First-principles data

Within PBEsol, Al6FeGe2 in P-62m is found to have a minimum optical phonon frequency ω_min at the Γ point (imaginary modes negative) of 92.00 cm⁻¹.

Mn6C in P-31m was studied in LDA, where its E_form equals -0.05 eV/atom.

Lu2Te3 in R-3m was studied in r2SCAN+D3(BJ), where its V/N equals 34.9 Å^3/atom.

Sn2H6Cl5SeTa in Cmc2_1 was studied in rVV10, where its E_form equals -0.53 eV/atom.

RuHfCl6 in P-31m was studied in rev-vdW-DF2 (remark: doubtful), where its directional harmonic mean hole mass ⟨1/m_h*⟩⁻¹ equals 7.876 mₑ.

Within PBEsol+DMFT, GaMnAg2Se4 in Aem2 is found to have a theoretical band gap E_g of 0.00 eV.

Ga2CuSiO6 in P-6m2 was studied in PBEsol, where its DOS near E_F (about ±0.2 eV) equals 0.219 states/eV per atom.

Within PBEsol+DMFT, ZnNiC6N6 in Fm-3m is found to have a largest screened d-shell local moment in the paramagnetic phase of 0.000 Bohr magnetons and a maximum equal-time d-shell moment of 1.070 Bohr magnetons.

Within PBEsol+SOC, Fe7Si2O12 in C2/c is found to have a magnetic moment per atom of 1.20 μB per atom.

HfZr3S3Se5 in Cm (at 2 GPa) was studied in r2SCAN+D3(BJ), where its V/N equals 23.2 Å^3/atom.

RbZrBr3 in P63/mmc was studied in r2SCAN, where its V/N equals 31.8 Å^3/atom.

Ni2Pd3Co2 in R3m was studied in SevenNet-l3i5 (machine-learned potential), where its Voigt–Reuss–Hill shear modulus equals 64.96 GPa, its Hill-averaged Young's modulus equals 175.0 GPa, its stiffness matrix element C11 equals 302.8 GPa, its stiffness matrix element C12 equals 141.9 GPa, its stiffness matrix element C13 equals 127.3 GPa and its stiffness matrix element C33 equals 319.3 GPa.

CrRbTeO6 in P312 (under 5 GPa) was studied in PBEsol (remark: doubtful: the gap is so narrow that the bands may be inverted), where its directional harmonic mean hole mass ⟨1/m_h*⟩⁻¹ equals 2.151 mₑ.

C6H2Cl2N2O in P2_12_12_1 was studied in r2SCAN+rVV10 (remark: doubtful), where its directional harmonic mean hole mass ⟨1/m_h*⟩⁻¹ equals 7.392 mₑ.

LaNa2SbTe3S in Pm was studied in r2SCAN, where its theoretical band gap E_g equals 1.38 eV.

Within HSE06, MgGeIn2O5 in P3m1 is found to have a theoretical band gap E_g of 1.99 eV.